First-principles data

| formula | symmetry | theory | result |
|---|---|---|---|
| ScPd5Si | P4/mmm | r²SCAN | Fermi-level DOS projected onto Sc 3d orbitals (per eV per Sc atom) 0.16; Fermi-level DOS projected onto Pd 4d orbitals (per eV per Pd atom) 0.055; Fermi-level DOS projected onto Si 3p orbitals (per eV per Si atom) 0.15 |
| Rh2SbTe2 | P63/mmc | r2SCAN+rVV10 | Fermi-level DOS projected onto Rh 4d orbitals (per eV per Rh atom) 0.36; Fermi-level DOS projected onto Sb 5s orbitals (per eV per Sb atom) 0.015; Fermi-level DOS projected onto Sb 5p orbitals (per eV per Sb atom) 0.27; Fermi-level DOS projected onto Te 5s orbitals (per eV per Te atom) 0.020; Fermi-level DOS projected onto Te 5p orbitals (per eV per Te atom) 0.42 |